Task: estimate the r2SCAN+rVV10 result for C11H8Br2N4 (Cc).
Answer: closest H–N contact distance 1.01 angstrom, closest C–H contact distance 1.08 angstrom, closest C–N contact distance 1.28 angstrom, C–C nearest-neighbor distance 1.38 angstrom and closest C–Br contact distance 1.90 angstrom

Q: What does DFT (r2SCAN) give for HfZrIn2 (Cmmm)?
A: The closest Hf–Zr contact distance is 3.12 angstrom and the In–In nearest-neighbor distance is 3.12 angstrom.

Task: estimate the r2SCAN+U result for Li2CeYF8 (I-4, No. 82).
Answer: closest Li–F contact distance 1.89 angstrom, closest Y–F contact distance 2.25 angstrom and closest Ce–F contact distance 2.37 angstrom

Q: What does DFT (r2SCAN) give for Fe5Ni5Ir2 (C2/m, No. 12)?
A: The Fe–Fe nearest-neighbor distance is 2.47 angstrom, the closest Fe–Ni contact distance is 2.47 angstrom, the Ni–Ni nearest-neighbor distance is 2.50 angstrom and the closest Fe–Ir contact distance is 2.54 angstrom.

Q: What does r2SCAN+U+rVV10 give for NaCu2HfCl8 (P-1, No. 2)?
A: The closest Cu–Cl contact distance is 2.23 angstrom, the closest Hf–Cl contact distance is 2.42 angstrom and the closest Na–Cl contact distance is 2.70 angstrom.

Task: estimate the DFT (r2SCAN) result for Ca2AgAu6 (P-3m1, No. 164).
Answer: closest Ag–Au contact distance 2.72 angstrom and closest Ca–Au contact distance 3.12 angstrom

Q: What does r2SCAN+U give for NiPa2O6 (Pnnm, No. 58)?
A: The closest Ni–O contact distance is 2.06 angstrom and the closest Pa–O contact distance is 2.16 angstrom.

Q: What does r2SCAN+rVV10 give for Na2MgPuTe4 (P2/m, No. 10)?
A: The closest Mg–Te contact distance is 3.00 angstrom, the closest Pu–Te contact distance is 3.02 angstrom and the closest Na–Te contact distance is 3.18 angstrom.

Task: estimate the DFT (r2SCAN) result for ordered Ba0.5Ca0.5Pd5 (Pmmm, No. 47).
Answer: Pd–Pd nearest-neighbor distance 2.66 angstrom, closest Ca–Pd contact distance 3.02 angstrom and closest Ba–Pd contact distance 3.17 angstrom

Task: estimate the DFT (r2SCAN) result for FrK2Ho(PO4)2 (P-3m1, No. 164).
Answer: closest P–O contact distance 1.51 angstrom, closest Ho–O contact distance 2.22 angstrom, closest K–O contact distance 2.70 angstrom and closest Fr–O contact distance 3.29 angstrom

Q: What does DFT (r2SCAN) give for CaPdNpO6 (P-31c, No. 163)?
A: The closest Pd–O contact distance is 2.01 angstrom, the closest Np–O contact distance is 2.07 angstrom and the closest Ca–O contact distance is 2.37 angstrom.

Q: What does DFT (r2SCAN) give for Hf3Rh2Pd (Cmmm, No. 65)?
A: The closest Hf–Rh contact distance is 2.79 angstrom and the closest Hf–Pd contact distance is 2.84 angstrom.